Calculated properties

Nb₇Mo₃ [C2/m] by SevenNet-l3i5 (machine-learned potential) → lowest zone-center optical phonon frequency (negative if imaginary) 85.82 1/cm
Ta₅TiNb₂ [Imm2] by MACE-MPA-0 (machine-learned potential) → lowest zone-center optical phonon frequency (negative if imaginary) 48.93 1/cm
Al₃In₄AgBa₂ [P4̄m2] by HSE06 → lowest zone-center optical phonon frequency (negative if imaginary) 26.36 1/cm
CsGa6 [Pm-3m] by LDA → lowest zone-center optical phonon frequency (negative if imaginary) 26.92 1/cm
Ag2Ga2SeTe3 [Fmm2] by PET-MAD-S 1.6 (machine-learned potential) → lowest zone-center optical phonon frequency (negative if imaginary) -55.87 1/cm
TiSiP [P4/nmm] by GGA-PBEsol → lowest zone-center optical phonon frequency (negative if imaginary) 137.2 1/cm
Li2CdSiS2Te2 [C2] by SG4 → lowest zone-center optical phonon frequency (negative if imaginary) 50.65 1/cm
C₇H₁₀NO₅P [P1̄], pressure: 2 GPa by r2SCAN+D3(BJ) → lowest zone-center optical phonon frequency (negative if imaginary) 68.05 1/cm
hcp Mg, biaxially strained by +1% in the (0001) plane by EAM (force field) → lowest zone-center optical phonon frequency (negative if imaginary) 144.5 1/cm
Ga5NAs4 [Imm2] by PET-OMat-S (machine-learned potential) → lowest zone-center optical phonon frequency (negative if imaginary) 60.26 1/cm
Bi₃Ag₄Cd₄Sb [I4mm] by GGA-PBEsol → lowest zone-center optical phonon frequency (negative if imaginary) 19.03 1/cm
Ga₂AlNAs₂ [Imm2] by MACE-MPA-0 (machine-learned potential) (remark: doubtful: it relaxed to a cell whose proportions differ from the given one's by over 8%) → lowest zone-center optical phonon frequency (negative if imaginary) 70.09 1/cm
ScYCO [P6₃mc] by GGA-PBEsol → lowest zone-center optical phonon frequency (negative if imaginary) 77.13 1/cm, strong-absorption onset (α = 10 μm⁻¹) 1.655 eV, spectral reflectance at 589 nm 33.45 %, refractive index at a wavelength of 589 nm 3.487, k at 589 nm 0.909, refractive index at a wavelength of 193 nm 2.167
In₂BAl₅N₈ [Cm] by PET-OMAD-S (machine-learned potential) → lowest zone-center optical phonon frequency (negative if imaginary) -292.1 1/cm
Al₅AgNi₂ [P2] by SevenNet-l3i5 (machine-learned potential) → lowest zone-center optical phonon frequency (negative if imaginary) 34.94 1/cm
Tl2SCl4Br2 [I4/mmm] by GGA-PBEsol → lowest zone-center optical phonon frequency (negative if imaginary) 15.41 1/cm, average ε_∞ 5.788, zero-frequency electronic refractive index (directional average) 2.406
CoRh₂MgC [P4/mmm] by HSE06 (remark: doubtful: the run may have ended in a false, metastable or unconverged electronic or spin state) → lowest zone-center optical phonon frequency (negative if imaginary) 127.1 1/cm
MnK₃Cl₅ [I4/mcm] by PET-OMat-S (machine-learned potential) → lowest zone-center optical phonon frequency (negative if imaginary) -33.08 1/cm
TaZn3 [I4/mmm] by MACE-MPA-0 (machine-learned potential) → lowest zone-center optical phonon frequency (negative if imaginary) 91.58 1/cm
BeNaKGeI₆ [R3] by PET-MAD-S 1.6+D3(BJ) (machine-learned potential) → lowest zone-center optical phonon frequency (negative if imaginary) 22.53 1/cm
Cr₅Nb₃ [Cmmm] by PET-OMat-S (machine-learned potential) → lowest zone-center optical phonon frequency (negative if imaginary) 146.0 1/cm
Ru3Pt2PdNi6 [Pmm2] by SevenNet-l3i5 (machine-learned potential) → lowest zone-center optical phonon frequency (negative if imaginary) 59.99 1/cm
Cu₂Rh₇Sr₃ [R3̄m] by GGA-PBEsol → lowest zone-center optical phonon frequency (negative if imaginary) 76.80 1/cm
Al₄OsLa [Pmma] by PET-OMat-S (machine-learned potential) → lowest zone-center optical phonon frequency (negative if imaginary) 63.97 1/cm